Q: What does DD-PBE0 on HSE06 geometries give for Al on Hf's site next to In on Hf's site in monoclinic HfO2 in P21/c (charge -1, spin 1/2, about C1 symmetry, nucleus: Hf with 7 O at 2.03 to 2.28 Å, 3.68 Å from the atom with the most spin) (remark: this charge is never the stable one; the isotropic part lacks core polarization)?
A: The A_iso(¹⁷⁷Hf) is -3.65 MHz and the ¹⁷⁷Hf anisotropic hyperfine parameter b (A∥ = a + 2b) is 0.97 MHz.